Simulation summary

With MS2, we obtain for KLiTaNbO6 (F-43m) (remark: doubtful: it includes the strain energy of another functional's geometry) an energy relative to the composition-weighted average of K<sub>2</sub>TaNbO<sub>6</sub> and Li<sub>2</sub>TaNbO<sub>6</sub> in their Fm-3m forms of 3.888 meV per atom.